Computed values

orthorhombic BaGe2Rh in Cmcm, no. 63 was studied in r2SCAN, where its mean Bader charge on barium atoms equals 1.24 e, its mean Bader charge on rhodium atoms equals -0.75 e and its mean Bader charge on germanium atoms equals -0.25 e.
tetragonal GeRh2Y5 in I4/mcm, no. 140 was studied in r2SCAN, where its ε_2 at 0.5 eV excluding the intraband (Drude) term equals 60, its ε_2 at 0.75 eV excluding the intraband (Drude) term equals 43, its ε_2 at 1 eV excluding the intraband (Drude) term equals 30, its ε_2 at 1.25 eV excluding the intraband (Drude) term equals 26, its ε_2 at 1.5 eV excluding the intraband (Drude) term equals 23 and its ε_2 at 2 eV excluding the intraband (Drude) term equals 17.